Simulation summary

Formula	Symmetry	Case	Theory	Result
Bi₄TaO₈Cl	P4/mmm	-	DFT-r2SCAN	m_e* in the ab plane 0.30 m_e; electron mass parallel to the c-axis 0.41 m_e
TlPbI3	Cmcm	-	r²SCAN+rVV10	I 5p orbital occupancy per atom 5.3; I 5p-band center vs. VBM (occupied states) -1.45 eV
Gd₅Co₂O₁₂	P1	-	r²SCAN+U	minimum cobalt–oxygen bond distance d_min 1.80 Å; minimum gadolinium–oxygen bond distance d_min 2.29 Å
Ti₃NbPd	C2/m	-	DFT-r2SCAN	principal EFG component V_zz at the Nb site 5.73 ×10²¹ V/m²; EFG asymmetry parameter η at the Nb site 0.45; magnitude of the Nb quadrupole coupling constant 44.3 MHz; Nb NQR frequency ν_NQR (highest line) 7.26 MHz; principal EFG component V_zz at the Pd site -6.44 ×10²¹ V/m²; EFG asymmetry parameter η at the Pd site 0.95
Sr2ZrSnO6	P21/c	-	DFT-r2SCAN	K/G 1.84; P-wave velocity V_P 6.91 km s⁻¹; v_t 3.88 km s⁻¹; v_m 4.32 km s⁻¹; characteristic Debye temperature Θ 539 K; minimum lattice thermal conductivity κ_min 1.4 W m-1 K-1
Pd₅AgAs	P4/mmm	-	DFT-r2SCAN	free-carrier plasma frequency 3.61 eV; rms Fermi velocity ⟨v_F²⟩^(1/2) 4.75 ×10⁵ m/s; ρλ 18.7 ×10⁻¹⁶ Ω m²; minimum plasma frequency 3.56 eV; largest intraband plasma frequency 3.72 eV; figure of merit ρλ along the optimal transport axis 16.3 ×10⁻¹⁶ Ω m²
Ba₃Cu₂PuO₉	C2/m	-	r²SCAN+U	E_hull 25 meV/atom; theoretical density 7.37 g/cc; formation enthalpy with spin-orbit coupling -2.353 eV atom⁻¹
Ca₅MgGa₄	P4/mmm	-	DFT-r2SCAN	minimum calcium–gallium bond distance d_min 3.13 Å; minimum calcium–magnesium bond distance d_min 3.45 Å
CsBiCdBr6	P312	-	r²SCAN+rVV10	minimum cadmium–bromine bond distance d_min 2.78 Å; minimum bismuth–bromine bond distance d_min 2.87 Å; minimum cesium–bromine bond distance d_min 3.56 Å
La3Cu4Zn4	Immm	-	DFT-r2SCAN	Zn 3d orbital occupancy per atom 9.9; centroid of the occupied Zn 3d PDOS (E_F = 0) -7.39 eV
SrMg₂(PO₄)₂	P-3	-	DFT-r2SCAN	m_e* in the ab plane 0.51 m_e; electron mass parallel to the c-axis 0.54 m_e
Ti₂Pt₃Cu₃	R32	-	DFT-r2SCAN	electronic density of states N(E_F) with SO coupling 0.39 per eV per atom; SOC-corrected cohesive energy 5.14 eV atom⁻¹
Cs₂KReO₄	I-4	-	DFT-r2SCAN	m_e* in the ab plane 1.2 m_e; electron mass parallel to the c-axis 1.8 m_e
Ba2Zn3Ge	Fmmm	-	DFT-r2SCAN	spectral extent of optical hyperbolicity 0.00 eV; average interband ε₂ between 800 and 2500 nm 36
Cs2CoF6	Fm-3m	-	r²SCAN+U	dE_g/dP -61.9 meV/GPa; calculated band-gap deformation potential dE_g/d ln V 1.20 eV; calculated direct band gap deformation potential ∂E_g,dir/∂ln V 1.01 eV; d ln M/d ln V 0.10; bulk modulus 19.4 GPa
C10H14MgN4O8	P-1	-	r²SCAN+rVV10	C24 -1.1 GPa; C25 -4.2 GPa; C26 -4.0 GPa; C34 -10.7 GPa; C35 -8.9 GPa; C36 4.6 GPa
Ag2O(SeO4)	Pnnm	-	DFT-r2SCAN	ΔH_f -0.38 eV atom⁻¹
RbP₁₅	P-1	-	r²SCAN+rVV10	average Bader charge of Rb 0.81 e; average Bader charge of P -0.05 e
SrPd₂Zn₂	I4/mmm	-	DFT-r2SCAN	Im ε_inter at ħω = 0.5 eV 55; Im ε_inter at ħω = 0.75 eV 58; Im ε_inter at ħω = 1 eV 46; Im ε_inter at ħω = 1.25 eV 36; Im ε_inter at ħω = 1.5 eV 20; Im ε_inter at ħω = 2 eV 9.4
Y₃ScO₆	Ia-3	-	DFT-r2SCAN	dE_g/dP 15.0 meV/GPa; calculated band-gap deformation potential dE_g/d ln V -2.30 eV; calculated direct band gap deformation potential ∂E_g,dir/∂ln V -2.41 eV; bulk modulus 154 GPa
Ti₄C₂ON	P2/m	-	DFT-r2SCAN	⟨V_Bader⟩(Ti) 7.9 Å^3; ⟨V_Bader⟩(C) 12.2 Å^3; ⟨V_Bader⟩(O) 11.0 Å^3; ⟨V_Bader⟩(N) 11.9 Å^3
CaTaB4	P6/mmm	-	DFT-r2SCAN	reflectance (λ = 450 nm) 38 %; reflectance (λ = 550 nm) 52 %; reflectance (λ = 633 nm) 53 %; reflectance (λ = 650 nm) 53 %
K2Pb(BO3)2	R-3m	-	DFT-r2SCAN	ΔE(VB1–VB2) 0.16 eV
Y₆P₅Te	C2/m	-	DFT-r2SCAN	volume 23.9 A^3/atom
Hf₃VMn₈	P3m1	-	DFT-r2SCAN	unsigned on-site spin magnetic moment (V, w/ SOC) 2.05 Bohr magnetons
Y2CuSn4	Amm2	119Sn Mössbauer spectrum	DFT-r2SCAN	mean isomer shift δ with respect to CaSnO₃ or SnO₂ 2.00 mm/s
SrPuGe	P4/nmm	-	DFT-r2SCAN	real relative permittivity (n² − k²) at 633 nm 10; imaginary part of the dielectric function at 633 nm 9.4
CaV₂B₆	Immm	-	DFT-r2SCAN	spectral extent of optical hyperbolicity 0.00 eV; average interband ε₂ between 800 and 2500 nm 30
C9H12BIO5	P-1	-	DFT-r2SCAN	bandgap (r2SCAN, SOC not included) 3.58 eV
Ru(Se₂O₅)(SeO₄)	Cc	-	DFT-r2SCAN	average Bader charge of Ru 1.96 e; average Bader charge of Se 2.38 e; average Bader charge of O -1.01 e
C₅H₆ClNO₄S₂	P2₁/c	-	r²SCAN+rVV10	N 2p orbital occupancy per atom 3.8; N 2p-band center vs. VBM (occupied states) -5.66 eV; S 3p orbital occupancy per atom 3.8; S 3p-band center vs. VBM (occupied states) -2.28 eV; Cl 3p orbital occupancy per atom 5.1; Cl 3p-band center vs. VBM (occupied states) -2.34 eV
Rb₂CdBr₂Cl₂	I4/mmm	-	r²SCAN+rVV10	ΔE(VB1–VB2) 0.02 eV